Calculated properties

HSE06-D3(BJ)//r2SCAN+rVV10 predicts that the reaction H2S(g) → SH* + H* (dissociative adsorption) at two bonded surface atoms (bare Ge and bare Ge) on Ge(110) surface with its remaining dangling bonds terminated by H (1.36 nm² cell) (remark: not checked against measurements) has an adsorption energy before reaction, E(adsorbed) − E(separated) of -0.81 eV and a product energy referenced to the separated reactants of -1.92 eV.
HSE06 on r2SCAN geometries gives an O atom (neighbours Ga at 1.82 Å (which has 3 O), Zn at 2.01 Å (4 O), In at 2.06 Å (6 O); 2.92 Å from the defect) at an O vacancy (charge +1; the missing O was bonded to 1 Ga and 2 Zn; nearest metals Ga at 1.8 Å, Zn at 2.0 Å, Zn at 2.2 Å, Zn at 3.0 Å and Ga at 3.6 Å) in low-density a-InGaZnO4 (ρ = 5.24 g/cm³) (remark: a learned potential made the glass; this form is never the stable one in HSE06) a s-projected atomic spin population (PAW sphere) of 0.007 electrons and a spin-up minus spin-down p occupancy of the atom's PAW sphere of 0.092 electrons.
r2SCAN with a full core hole gives an O atom (neighbours Zn at 1.94 Å (which has 4 O), Ga at 2.06 Å (5 O), Zn at 2.12 Å (5 O), In at 2.30 Å (5 O); 3.25 Å from the defect) at an O vacancy (charge 0; the missing O was bonded to 3 In and 1 Zn; nearest metals In at 1.8 Å, Zn at 1.8 Å, In at 2.5 Å, In at 3.1 Å and Zn at 3.6 Å) in non-crystalline In–Ga–Zn oxide with [In]:[Ga]:[Zn] = 4:2:3 (1 eV broadening, energy scale calibrated to ZnO's measured peak) (remark: not checked against measurements; a learned potential made the glass) an O K-edge XAS peak cross-section (1st of 2 peaks) of 1.20 Mb and a σ_peak (O K-edge, 2nd of 2 peaks) of 0.52 Mb.
harmonic transition-state theory on r2SCAN+rVV10//rev-vdW-DF2 gives Ir(CH2CHCHCH2)* → Ir* + CH2CHCHCH2* on the Ir(111) surface (remark: the same calculation in rev-vdW-DF2 missed its lab check on barriers) a log10 of the rate constant of the forward reaction in s⁻¹ at 200 °C of 0.8, a log10 of the rate constant of the forward reaction in s⁻¹ at 300 °C of 2.6, a log10 of the rate constant of the forward reaction in s⁻¹ at 400 °C of 3.9 and a common logarithm of the rate constant of the back reaction in s⁻¹ per site, at 300 °C and unit coverages of 7.5.
r2SCAN+rVV10 predicts that one Ar atom in amorphous fluorinated silicon oxide (SiOF) with 7 at.% fluorine (simulation cell Si36F8O68) (at one cell's lowest site, centred 3.13 Å from the nearest atom of the undisturbed glass, closest contact Ar to O 3.19 Å, at rest) (remark: the glass is a bond-switching model) has a maximum guest harmonic frequency in the frozen-host approximation of 80 1/cm, a 2nd highest harmonic normal-mode frequency of the gas species with the glass network fixed of 60 1/cm and an ω_harm of the guest (3rd highest mode, fixed host) of 30 1/cm.
PBEsol on HSE06 geometries gives the F(i)–Au(Si) center in Si (charge +1, spin 1/2, about Cs symmetry, nucleus: Si with 4 Si at 2.35 to 2.36 Å, 3.69 Å from the atom with the most spin, mean of 2 alike) (remark: the isotropic part lacks core polarization) an isotropic hyperfine constant a(²⁹Si) of -11.7 MHz and a ²⁹Si dipolar hyperfine coupling T (A∥ = a_iso + 2T) of -2.42 MHz.
rev-vdW-DF2 on r2SCAN+rVV10 geometries predicts that one CH4 molecule in amorphous SiBCN with 8% H (modelled as Si28B24N54C8H10) (at one cell's lowest site, centred 2.61 Å from the nearest atom of the undisturbed glass, closest contact H to H 2.04 Å) (remark: not checked against measurements; the glass is a bond-switching model; bonds of the glass change; for the intact gas, which may also react with the glass; counted from a lower form of the glass) has a solution energy (relative to the free gas, negative if bound) of -0.02 eV.
r2SCAN+rVV10 on rev-vdW-DF2 geometries gives an ordered monolayer of the phosphonic acid C12H11O3P (R-PO(OH)2 → RPO3H* + ½ H2, R = biphenyl-4-yl) on bare Mo(110) (4.09 molecules per nm², 2 per cell) (remark: not checked against measurements) a monolayer formation energy per molecule from the uncoated substrate and the vapor (negative values favorable) of -3.60 eV and a surface work function prior to functionalisation of 4.77 eV.
HSE06 (partly with r2SCAN force constants) + T-matrix and Boltzmann transport predicts that the Mg(Zn) defect in ZnO (neutral, averaged over directions) (remark: the same calculation in r2SCAN missed its lab check) has a lattice thermal conductivity at room temperature for a defect concentration of 1 × 10¹⁷ cm⁻³ of 54.1 W/(m K), a lattice thermal conductivity κ_L (300 K, 1e18 defects/cm³) of 54.1 W/(m K), a 300 K lattice thermal conductivity at a defect density of 1E19 cm-3 of 53.5 W/(m K), a k_ph (300 K, defect conc. 1e20 cm⁻³) of 49.1 W/(m K) and a κ_lat(300 K) at a defect concentration of 1×10²¹ cm⁻³ of 31.7 W/(m K).
HSE06 on r2SCAN geometries predicts that an O atom (bonded to 2 In and 2 Ga at 1.85 to 2.35 Å) in amorphous oxide of In and Ga in the atomic ratio 1:1 (defect-free, quenched sample 2) (remark: such values missed their lab check; a learned potential made the glass) has a C_Q(¹⁷O) of -2.12 MHz.
rev-vdW-DF2 gives CO on Te's site in free-standing monolayer 2H-MoTe2 (remark: not checked against measurements) a formation energy when neutral (from graphite, O2 gas and solid Te) of 0.01 eV.
scalar-relativistic r2SCAN predicts that a two-atom system of uncharged Ge and Rh in free space (lowest electronic state found, spin-unrestricted) has a number of spin-up minus spin-down electrons with the atoms 0.7 Å apart of 1, a number of spin-up minus spin-down electrons with the atoms 0.8 Å apart of 1, a number of spin-up minus spin-down electrons with the atoms 0.9 Å apart of 3, a number of spin-up minus spin-down electrons with the atoms 1 Å apart of 3, a number of spin-up minus spin-down electrons with the atoms 1.1 Å apart of 1 and a number of spin-up minus spin-down electrons with the atoms 1.2 Å apart of 1.
PW6B95-D3(BJ)//ωB97X-D3(BJ) predicts that the vapor-phase ligand metathesis of SiH(CH3)3 with AlH3 giving SiH2(CH3)2 and AlH2(CH3) (remark: not checked against measurements) has an enthalpy of activation at 298 K (singlet pathway, from separated reactants) of 68.6 kJ/mol.
r²SCAN gives an O atom (neighbours Ga at 1.86 Å (which has 4 O), Zn at 1.97 Å (4 O), In at 2.04 Å (5 O); 3.13 Å from the defect) at an O vacancy (charge 0; the missing O was bonded to 1 In and 2 Ga; nearest metals Ga at 1.5 Å, Ga at 1.6 Å, In at 2.3 Å, Zn at 3.1 Å and Ga at 3.4 Å) in non-crystalline In–Ga–Zn oxide with [In]:[Ga]:[Zn] = 1:1:2 (remark: not checked against measurements; a learned potential made the glass; with the core hole its sign may differ) an O 1s binding energy shift in the initial-state approximation, relative to the O mean in the pristine film of 0.15 eV and an O 1s binding energy shift without final-state effects, relative to the same atom in the absence of the defect of 0.25 eV.
harmonic transition-state theory on r2SCAN+rVV10//rev-vdW-DF2 gives the dissociation of adsorbed CH3OH into adsorbed CH2OH and H on Ru(0001) (remark: the same calculation in rev-vdW-DF2 missed its lab check on barriers) a log10 of the rate constant of the forward reaction in s⁻¹ at 200 °C of 6.7, a log10 of the rate constant of the forward reaction in s⁻¹ at 300 °C of 7.6, a log10 of the rate constant of the forward reaction in s⁻¹ at 400 °C of 8.3, a common logarithm of the rate constant of the back reaction in s⁻¹ per site, at 300 °C and unit coverages of 4.5 and a log10 of the reactive sticking coefficient at 300 °C of -0.9.
r²SCAN predicts that the Ag(Si) defect in zinc blende GeSi (#216) (remark: this charge state isn't settled) has a minimum Ag–Ge interatomic distance in charge state +1 of 2.47 Å and an off-centre displacement of the Ag atom at charge +1 of 0.08 Å.